DFT results

* RbKGaF5 in Pmmm, orthorhombic: LDA E_f -3.0 eV per atom
* SnZnS2 in C2, monoclinic: GGA-PBEsol polycrystalline shear wave velocity 2.133 km s⁻¹, θD from the mean sound velocity 253.2 K
* Ag4Zn2InGa in Cmmm, orthorhombic, +0.75% [001] uniaxial strain: HSE density of states within about 0.2 eV of the Fermi energy 0.245 states/eV per atom
* Cd4Se3Te in Cmmm, orthorhombic: HSE calculated E_gap 0.0 eV
* Cs4SiCN4 in C2/m, monoclinic: PET-MAD-S 1.6 (machine-learned potential) E_f -0.4 eV per atom
* ZrTiAs in I4/mmm, tetragonal, 15 GPa: PBEsol+SOC calculated E_gap 0.0 eV
* tetragonal BaPbO3, under biaxial strain of +1% in the (100) plane: PBE0 calculated minimum vertical band gap 1.043 eV, energy difference ΔE with respect to the unstrained lattice 2.088 meV atom⁻¹, mean biaxial stress (tension positive) 2.092 GPa
* PtRh in R-3m, rhombohedral: HSE density of states within about 0.2 eV of the Fermi energy 1.082 states/eV per atom, ⟨vF⟩ 6.108 10⁵ m/s
* Li3HfZr2Se6 in P-31m: PET-OMAD-S (machine-learned potential) GH 35.74 GPa, isotropic Young's modulus in the Voigt–Reuss–Hill (VRH) scheme 87.47 GPa, frequency of the highest optical mode at Γ in the computed cell 322.2 cm⁻¹, enthalpy of mixing ΔH_mix from the P-3m1 end members LiZrSe2 and LiHfSe2 -1.119 meV atom⁻¹, ν (Hill average) 0.224, aggregate compressional wave velocity VP 4.044 km s⁻¹
* AlPtCu4 in F-43m, cubic: GGA-PBEsol (remark: without LO-TO splitting) highest optical phonon frequency at Γ 393 cm⁻¹
* Pb3MoO6 in R-3: GGA-PBEsol directional harmonic mean hole mass ⟨1/mh*⟩⁻¹ 0.527 m_e, GH 16.61 GPa, isotropic Young's modulus in the Voigt–Reuss–Hill (VRH) scheme 46.91 GPa, elastic stiffness coefficient c11 114.4 GPa, elastic stiffness coefficient c12 74.70 GPa
* Ti4V2C3 in P31m, trigonal: HSE E_f -0.7 eV per atom
* La2AgSi3 in P-6m2, hexagonal: PET-OMat-S (machine-learned potential) lowest zone-center optical phonon frequency (negative if imaginary) 93.98 cm⁻¹
* GdGa3O6 in R3: LDA+U maximum atom-resolved spin moment 6.861 Bohr magnetons
* GeSbTe3 in P21/m, monoclinic, 1 GPa: r²SCAN+rVV10 unit-cell edge length a 7.026 angstrom, lattice constant b 4.089 angstrom, c 10.26 angstrom, density 6.506 g/cc, average nearest-neighbor distance ⟨dNN⟩ 2.867 angstrom, shortest Te nearest-neighbour distance 2.759 angstrom
* Zr3NiO in Cmcm, orthorhombic, under biaxial strain of -0.75% in the (010) plane: GGA-PBEsol volume 15 Å3/atom
* ScTiPt4Al2 in P4/mmm, tetragonal, at the lattice parameters of ScTiNi4Al2: r²SCAN density of states within about 0.2 eV of the Fermi energy 0.515 states/eV per atom
* NaLiCdO2 in P3m1, trigonal: r²SCAN volume 12 Å3/atom
* BaSrLuBiO6 in F-43m, cubic: SevenNet-l3i5+D3(BJ) (machine-learned potential) E_f -2.5 eV per atom
* CuCdGaS3 in Cm, monoclinic: PET-OMAD-S (machine-learned potential) GH 25.94 GPa, isotropic Young's modulus in the Voigt–Reuss–Hill (VRH) scheme 69.57 GPa, ν (Hill average) 0.341, aggregate compressional wave velocity VP 4.792 km s⁻¹, polycrystalline shear wave velocity 2.354 km s⁻¹, θD from the mean sound velocity 288.9 K
* SrMo2O4 in I41/amd, tetragonal: r²SCAN E_f -2.1 eV per atom
* Sr3Ga2O6 in I4/mmm, tetragonal: HSE E_f -2.5 eV per atom
* Hf2N2Se in P63/mmc, hexagonal: r²SCAN density 10.32 g/cc, average nearest-neighbor distance ⟨dNN⟩ 2.283 angstrom, unit-cell edge length a 3.616 angstrom, c 13.18 angstrom, average distance from the Se site to its 12 nearest neighbors 3.047 angstrom
* BiAsSe3 in R3m: BLYP+D3(BJ) (remark: doubtful: the gap is so narrow that the bands may be inverted) directional harmonic mean hole mass ⟨1/mh*⟩⁻¹ 0.252 m_e